Calculated properties

Q: What does RPBE give for a single Co adatom on Cu(100) with Sn in a quarter of its top layer (remark: the same calculation in r2SCAN+rVV10 missed its lab check on metal adatoms; the adatom is metastable, as it's lower once it enters or rearranges the surface; the added element's arrangement is assumed)?
A: The adsorption energy relative to the free atom (negative = bound) is -2.416 eV.